Calculated properties

We ran ωB97M-V//r2SCAN+rVV10 on the reaction Hf(NMe2)4 → HfC8H24N4(H)* (in which the surface's O-H bond parts, with what it took from the surface in brackets; Hf(NMe2)4 = tetrakis(dimethylamido)hafnium) at a full inhibitor layer of imidazole (bound by imidazole + OH* → C3H3N2* + H2O; 3.3 per nm²) on amorphous HfO2 surface with an OH density of 6.7 nm⁻² (1.19 nm² cell) (remark: not checked against measurements; one patch of a glass that a learned potential made) and found that its reaction energy from the separated reactants to the adsorbed products is -2.06 eV. When the reaction Ru(tmm)(CO)3 → Ru(tmm)(CO)2* + CO* (Ru(tmm)(CO)3 = tricarbonyl(trimethylenemethane)ruthenium) at a full inhibitor layer of 1,3-dimethylimidazol-2-ylidene (bound by IMe → C5H7N2* + ½ H2; 3.4 per nm²) on clean TiN (100) facet (1.78 nm² cell, gas at 10 Pa) is calculated with transition-state theory on rev-vdW-DF2//r2SCAN+rVV10 (remark: not checked against measurements; a product has no bond to the surface, and might desorb; an unconfirmed saddle; its electronic state is in doubt; with estimated vibrations), the log kb (base 10, backward reaction, s⁻¹) at 250 °C is 4.8. We ran r2SCAN+rVV10 on the reaction Ru(dmpd)2 → C14H21Ru* + H* (by C-H scission; Ru(dmpd)2 = bis(2,4-dimethylpentadienyl)ruthenium) at a full inhibitor layer of aniline (bound by aniline → C6H6N* + ½ H2; 5.4 per nm²), less one molecule per cell, on clean Cu(111) (1.48 nm² cell) and found that its atoms-in-molecules (AIM) charge of the reacting Cu atom at the transition state is 0.04 e, its atoms-in-molecules (AIM) charge of the reacting C atom at the transition state is -0.09 e and its atoms-in-molecules (AIM) charge of the reacting H atom at the transition state is -0.15 e. We ran transition-state theory on rev-vdW-DF2//r2SCAN+rVV10 on the reaction O-H* + RuCp2 → O-Ru(C5H5)* + CpH (RuCp2 = bis(cyclopentadienyl)ruthenium) on SiO2(101) (α-cristobalite, 4.9 single SiOH/nm²) (1.63 nm² cell, gas at 10 Pa) (remark: this method missed its lab check on sticking probabilities; the product can fall back, so it assumes a further step that takes 1 s) and found that its log10 of the site-normalised net rate (s⁻¹) at 150 °C, parallel reactions not considered is -19.3, its log10 of the site-normalised net rate (s⁻¹) at 250 °C, parallel reactions not considered is -15.3, its log10 of the site-normalised net rate (s⁻¹) at 350 °C, parallel reactions not considered is -12.0 and its log10 of the site-normalised net rate (s⁻¹) at 450 °C, parallel reactions not considered is -9.7. We ran transition-state theory on optB88-vdW//r2SCAN+rVV10 on the reaction NiCp2 → C10H9Ni* + H* (by C-H scission; NiCp2 = bis(cyclopentadienyl)nickel) at a full inhibitor layer of (dimethylamino)trimethylsilane (bound by SiMe3(NMe2) → SiC5H14N* + ½ H2; 1.9 per nm²) on clean Ru(0001) (1.57 nm² cell, gas at 10 Pa) (remark: not checked against measurements; from a constrained structure, not a true saddle; the inhibitors move aside, over an unknown barrier; the top may be a constrained point on the way into the layer; with estimated vibrations) and found that its Arrhenius activation energy of the reaction from the adsorbed state at 250 °C is 0.57 eV, its log10 of the forward rate constant from the adsorbed state (s⁻¹) at 250 °C is 6.6, its log kb (base 10, backward reaction, s⁻¹) at 250 °C is 3.0 and its log10 of the reactive sticking coefficient at 250 °C is -5.3.